Formula; Symmetry; Functional; Result
In₁₂GaSn₃; P4/mmm, no. 123; r²SCAN; convex hull distance ΔE_hull 74 meV/atom
Mn2FeIr; I4/mmm; r²SCAN; convex hull distance ΔE_hull 82 meV/atom
Y₂MgFe; P4/mmm, no. 123; r²SCAN; "convex hull distance ΔE_hull 110 meV/atom; Fermi-level density of states 0.68 per eV per atom; band value of the electronic specific heat coefficient 6.40 mJ/(mol K²)"
Mg₂PtIn₈; P4/mmm, no. 123; r²SCAN; convex hull distance ΔE_hull 70 meV/atom
Cs₈I₄Br₃; C2/m, no. 12; r2SCAN+rVV10; "convex hull distance ΔE_hull 61 meV/atom; cohesive energy Ec 2.82 eV atom⁻¹; crystallographic density Dx 3.59 g cm⁻³; DFT+SOC formation energy -1.716 eV atom⁻¹"
In₆Ga₅; C2/m, no. 12; r²SCAN; convex hull distance ΔE_hull 75 meV/atom
MgIn7; Fm-3m; r²SCAN; convex hull distance ΔE_hull 20 meV/atom
Ba₆IrS₂Br₃; C2/m, no. 12; r2SCAN+rVV10; convex hull distance ΔE_hull 11 meV/atom
NiPd₆Zn; P4/mmm, no. 123; r²SCAN; "convex hull distance ΔE_hull 39 meV/atom; Fermi-level density of states 0.92 per eV per atom; band value of the electronic specific heat coefficient 17.36 mJ/(mol K²)"
CaZnIn₅; P4/mmm, no. 123; r²SCAN; convex hull distance ΔE_hull 49 meV/atom
In₅Te; Cm, no. 8; r²SCAN; convex hull distance ΔE_hull 84 meV/atom
Y3GeN; Cmcm; r²SCAN; "convex hull distance ΔE_hull 81 meV/atom; cohesive energy Ec 5.40 eV atom⁻¹; Fermi-level density of states 0.54 per eV per atom; band value of the electronic specific heat coefficient 6.35 mJ/(mol K²)"
HfTiMnIn; P4mm, no. 99; r²SCAN; convex hull distance ΔE_hull 62 meV/atom
Rh₅ZnIn₄; P4/mmm, no. 123; r²SCAN; convex hull distance ΔE_hull 4 meV/atom
In₇Ga₅; Pmm2, no. 25; r²SCAN; convex hull distance ΔE_hull 96 meV/atom
LuTa₆Cl₁₈; R3̄, no. 148; r2SCAN+rVV10; "convex hull distance ΔE_hull 0.0 meV/atom; cohesive energy Ec 4.90 eV atom⁻¹; crystallographic density Dx 5.15 g cm⁻³; DFT+SOC formation energy -1.764 eV atom⁻¹"